## Al (Fm-3m), Ar trapped at a vacancy, Ar next to 12 Al
RPBE on rescaled r²SCAN geometries results
remark: not checked against measurements; the small cell strains the interstitial, raising its energy
binding energy of interstitial Ar to the vacancy (positive if they attract, without zero-point energy): 3.03 eV
binding energy of interstitial Ar to the vacancy (positive if they attract, with zero-point energy from r2SCAN): 3.03 eV